- Ta2Te3 [P21/m]: SCAN+rVV10 (remark: doubtful: it includes the strain energy of another functional's geometry) E_form -0.27 eV per atom
- Mg2Zn2S3Te [Cm]: DFT-PBEsol E_form -0.93 eV per atom
- Ti7Co6 [R-3m]: MACE-MPA-0 (machine-learned potential) E_form -0.34 eV per atom
- TaPtSe2Te2 [Pm], atomically thin sheet, 1-layer-thick film: rev-vdW-DF2 E_form -0.31 eV per atom
- LaY2Ni2Au2 [P-1]: DFT-r2SCAN E_form -0.67 eV per atom
- Sc2Pt2Se7 [Fd-3m]: DFT-r2SCAN E_form -0.98 eV per atom
- Sc3VRu4 [P4/mmm]: GAM (remark: doubtful: it includes the strain energy of another functional's geometry) E_form -0.37 eV per atom
- Mg2CuF8 [C2/m]: DFT-PBEsol E_form -2.28 eV per atom
- Ba4Ir2O9 [P-3m1]: DFT-PBEsol E_form -1.97 eV per atom
- AgInTe2 [Pna21]: MACE-MPA-0 (machine-learned potential) E_form -0.32 eV per atom; vs expt.: AgInTe2 (I-42d): formation enthalpy -123 kJ/mol
- Zr2VSe6 [R-3]: MS-B86bl (remark: doubtful: it includes the strain energy of another functional's geometry) E_form -1.05 eV per atom
- Mg2ScPd2 [P-3m1]: DFT-HSE06 (remark: doubtful: it includes the strain energy of another functional's geometry) E_form -0.73 eV per atom